Computed values

We ran MACE-MPA-0 (machine-learned potential) on the neutral point defect V_La (site 2 of 3) in La3YO6 [#8] (supercell size: 30 atoms, reference: pure elements) and found that its defect formation energy is 10.88 eV.